Task: estimate the r2SCAN+U result for NaCuPt2O6 in Cmmm (remark: the magnetic order is undecided).
Answer: site magnetic moment (max.) 0.58 μB, net magnetization 0.19 T, absolute value of the spin polarization at E_F 20 % and energy change from FM to the most stable non-FM ordering 1 meV per magnetic atom

Task: estimate the r2SCAN result for Y2Mn3Fe in R-3m, no. 166.
Answer: site magnetic moment (max.) 3.83 μB, net magnetization 0.00 T, absolute value of the spin polarization at E_F 0.00 % and energy change from FM to the most stable non-FM ordering -125 meV per magnetic atom

Task: estimate the r2SCAN+D4 result for Hf2TiTe2 in I4/mmm (remark: the magnetic order is undecided).
Answer: site magnetic moment (max.) 1.19 μB, net magnetization 0.00 T and absolute value of the spin polarization at E_F 0.00 %

Task: estimate the r2SCAN+U result for Sr3Cr2Si3O12 in Ia-3d, no. 230.
Answer: site magnetic moment (max.) 2.48 μB, net magnetization 0.00 T and energy change from FM to the most stable non-FM ordering -1 meV per magnetic atom

Q: What does r2SCAN+U give for LuCu2O4 in C2/c, no. 15?
A: The site magnetic moment (max.) is 0.64 μB, the net magnetization is 0.00 T and the energy change from FM to the most stable non-FM ordering is -3 meV per magnetic atom.

Q: What does r2SCAN+rVV10 give for Sr3MoO5 in P4/mmm, no. 123?
A: The site magnetic moment (max.) is 0.80 μB, the net magnetization is 0.00 T, the absolute value of the spin polarization at E_F is 0.00 % and the energy change from FM to the most stable non-FM ordering is -92.8 meV per magnetic atom.

Q: What does r2SCAN+U give for CuBe2CrO4 in P-3m1, no. 164?
A: The site magnetic moment (max.) is 2.36 μB, the net magnetization is 0.00 T and the energy change from FM to the most stable non-FM ordering is -95 meV per magnetic atom.

Task: estimate the r2SCAN result for SrIr2O6 in C2/m, no. 12.
Answer: site magnetic moment (max.) 0.72 μB, net magnetization 0.00 T and energy change from FM to the most stable non-FM ordering -40 meV per magnetic atom

Q: What does r2SCAN give for SrGd3Ti4O12 in Pm, no. 6?
A: The site magnetic moment (max.) is 6.83 μB, the net magnetization is 0.89 T, the absolute value of the spin polarization at E_F is 100 % and the energy change from FM to the most stable non-FM ordering is -22 meV per magnetic atom.

Task: estimate the r2SCANh result for Ag2NiGa2Te5 in C2, no. 5.
Answer: site magnetic moment (max.) 1.37 μB, net magnetization 0.00 T and energy change from FM to the most stable non-FM ordering -21 meV per magnetic atom

Q: What does r2SCAN give for MnF2 in Pa-3, no. 205?
A: The site magnetic moment (max.) is 4.26 μB, the net magnetization is 0.00 T and the energy change from FM to the most stable non-FM ordering is -24 meV per magnetic atom.
As measured, MnF2 (rutile, P42/mnm) has an ordered moment of 5 μB (for Mn).

Task: estimate the r2SCAN result for Sr4Ti4O11 in Amm2, no. 38 (remark: the magnetic order is undecided).
Answer: site magnetic moment (max.) 0.24 μB, net magnetization 0.09 T, absolute value of the spin polarization at E_F 62 % and energy change from FM to the most stable non-FM ordering 0.0 meV per magnetic atom

Task: estimate the r2SCAN result for MnCN2 in P63/mmc.
Answer: site magnetic moment (max.) 4.17 μB, net magnetization 0.00 T and energy change from FM to the most stable non-FM ordering -110 meV per magnetic atom

Q: What does r2SCAN give for Cs3KGe in I-43m, no. 217?
A: The site magnetic moment (max.) is 0.03 μB, the net magnetization is 0.00 T and the absolute value of the spin polarization at E_F is 0.00 %.

Task: estimate the r2SCAN+U result for Tl2VO3 in P2_1/m, no. 11 (remark: the magnetic order is undecided).
Answer: site magnetic moment (max.) 0.76 μB, net magnetization 0.10 T and energy change from FM to the most stable non-FM ordering 0.0 meV per magnetic atom

Task: estimate the r2SCAN result for AlIr2O6 in Pbcn, no. 60.
Answer: site magnetic moment (max.) 0.33 μB, net magnetization 0.11 T, absolute value of the spin polarization at E_F 19 % and energy change from FM to the most stable non-FM ordering 5 meV per magnetic atom

Task: estimate the r2SCAN+U result for Dy2V2O7 in Fd-3m (remark: 4f moments left out).
Answer: site magnetic moment (max.) 0.85 μB, net magnetization 0.19 T and energy change from FM to the most stable non-FM ordering 6 meV per magnetic atom

Q: What does r2SCAN give for AlTiO3 in R32, no. 155 (remark: the magnetic order is undecided)?
A: The site magnetic moment (max.) is 0.66 μB, the net magnetization is 0.25 T, the absolute value of the spin polarization at E_F is 100 % and the energy change from FM to the most stable non-FM ordering is -0.9 meV per magnetic atom.

Task: estimate the r2SCAN+rVV10 result for KMnTe3 in P-1.
Answer: site magnetic moment (max.) 3.93 μB, net magnetization 0.00 T, absolute value of the spin polarization at E_F 0.00 % and energy change from FM to the most stable non-FM ordering -138 meV per magnetic atom

Task: estimate the PBEsol result for Li3Ti4O8 in P-4m2, no. 115 (remark: the magnetic order is undecided).
Answer: site magnetic moment (max.) 0.23 μB, net magnetization 0.04 T, absolute value of the spin polarization at E_F 41 % and energy change from FM to the most stable non-FM ordering -1 meV per magnetic atom

Task: estimate the r2SCAN result for Li5Mn4Ga5CrTe15 in Cm (remark: the magnetic order is undecided).
Answer: site magnetic moment (max.) 4.36 μB, net magnetization 0.05 T and energy change from FM to the most stable non-FM ordering -38 meV per magnetic atom

Task: estimate the r2SCAN result for Ruddlesden–Popper Sr4V3O10 (remark: the magnetic order is undecided).
Answer: site magnetic moment (max.) 0.86 μB and absolute value of the spin polarization at E_F 98 %

Task: estimate the r2SCAN result for ordered Sr0.5Ca0.5N2 in I4_1/amd, no. 141.
Answer: site magnetic moment (max.) 0.28 μB, net magnetization 0.00 T, absolute value of the spin polarization at E_F 0.00 % and energy change from FM to the most stable non-FM ordering -60 meV per magnetic atom

Q: What does r2SCAN give for Fe2CoNi in P2/m, no. 10?
A: The site magnetic moment (max.) is 3.11 μB, the net magnetization is 2.21 T, the absolute value of the spin polarization at E_F is 35 % and the energy change from FM to the most stable non-FM ordering is 50 meV per magnetic atom.